Calculated properties

* Pb2MgS2Se (No. 164): r²SCAN+rVV10 cell volume per atom 24.1 Å³ per atom
* SiNbAlC (P-3m1): LDA cell volume per atom 13.3 Å³ per atom